HSE06+SOC run on Y3Ag3SnS8 in R-3m finished: 600 K intrinsic carrier concentration = 2.9e+15 cm^-3, 900 K intrinsic carrier concentration = 1.7e+17 cm^-3
r2SCAN+SOC run on Cd2OS in Cm (remark: The undoped crystal's own electrons and holes change the coefficient by 10 μV/K or more up to 10¹⁸ per cm³ at 600 K and up to 10¹⁹ at 900 K, and the second set's often at heavier doping and lower temperature too. Those values, of which some even have their sign reversed, hang on the gap, and on giving electrons and holes the same relaxation time. r2SCAN usually makes a gap too narrow. HSE06 gives these bands a gap of 1.19 eV) finished: 300 K intrinsic carrier concentration = 1.9e+14 cm^-3, 600 K intrinsic carrier concentration = 1.3e+17 cm^-3, 900 K intrinsic carrier concentration = 1.6e+18 cm^-3
r2SCAN+SOC run on In2GeS4 in Pnma (remark: The undoped crystal's own electrons and holes change the coefficient by 10 μV/K or more up to 10¹⁸ per cm³ at 900 K, and the second set's often at heavier doping and lower temperature too. Those values hang on the gap, and on giving electrons and holes the same relaxation time. r2SCAN usually makes a gap too narrow. HSE06 gives these bands a gap of 1.30 eV) finished: 600 K intrinsic carrier concentration = 5.2e+15 cm^-3, 900 K intrinsic carrier concentration = 2e+17 cm^-3
r2SCAN+SOC run on Ba3Al2P4 in Pnma finished: 900 K intrinsic carrier concentration = 1.5e+16 cm^-3
r2SCAN+SOC run on SrSiP2 in I-42d finished: 900 K intrinsic carrier concentration = 6.6e+15 cm^-3
HSE06+SOC run on PbPo in Fm-3m finished: 300 K intrinsic carrier concentration = 1.9e+19 cm^-3, 600 K intrinsic carrier concentration = 5.1e+19 cm^-3, 900 K intrinsic carrier concentration = 9.9e+19 cm^-3
HSE06+SOC run on ordered ZnSiSb0.5As1.5 in C2 finished: 900 K intrinsic carrier concentration = 9.3e+15 cm^-3
HSE06+SOC run on SrMgSn in Pnma finished: 300 K intrinsic carrier concentration = 9.6e+18 cm^-3, 600 K intrinsic carrier concentration = 3e+19 cm^-3, 900 K intrinsic carrier concentration = 6.4e+19 cm^-3